Computed values

Compound; Functional; Remark; Reaction enthalpy at 298 K [eV]
the reaction WBr5(g) + 5/2 CH3CH2OH(g) → W(s) + 5/2 CH3CHO(g) + 5 HBr(g); CCSD(T) with measured sublimation enthalpies; -; 2.05
reaction 5/2 Al(C2H5)3(g) + 1/2 [RuF5]2(g) → Ru(s) + 5/2 Al(C2H5)2F(g) + 5/2 C2H4(g) + 5/2 HF(g); ωB97M(2) with measured sublimation enthalpies; the same calculation in ωB97M-V missed its lab check; -6.02